DFT results

HSE06 predicts that the (001) surface of rock-salt SnSe (Fm-3m) (17.8 Å film) has a calculated smallest direct gap of 0.444 eV. As measured, bulk SnSe (Pnma) has a smallest direct gap of 1.3 eV (bulk). PBEsol gives Fe$_2$PdPtNi$_4$ (Pmm2) a lattice constant a of 3.610 Å, a lattice constant b of 3.644 Å, a lattice constant c of 7.224 Å, a density of 11.32 g/cm³, a mean distance to the nearest neighbour of 2.502 Å and a mean distance from Pd to its 12 nearest neighbours of 2.595 Å. SCAN predicts that the (11$\bar{2}$0) face of ordered Sc$_{0.5}$Al$_{0.5}$N (R$\bar{3}$m) (6.1 Å thick film) has an electron affinity of 2.3 eV. PBEsol predicts that L12 CuPt3 (Pm-3m) has a volume of 14 Å³ per atom. LDA predicts that WVS4 (No. 187) (remark: doubtful: it includes the strain energy of another functional's geometry) has an energy of formation of -1.1 eV per atom. HSE06@PBE gives the (010) face of Ga4InAlP4As2 (Cm) (film 11.9 angstroms in thickness) an electron affinity of 4.1 eV. LDA gives a neutral $\mathrm{V_{Mo}}$ center in ordered W$_{0.5}$Mo$_{0.5}$Se$_2$ (P$\bar{6}$m2) (biaxial ε$_∥$ = +0.75% on (0001), 24 atoms/cell) a calculated gap between filled and empty levels of 0.000 eV. HSE06+D3(BJ) predicts that SrHBr (strontium hydride bromide) (P4/nmm) has a calculated widest gap near the Fermi level of 4.804 eV and a calculated gap between filled and empty levels of 4.804 eV.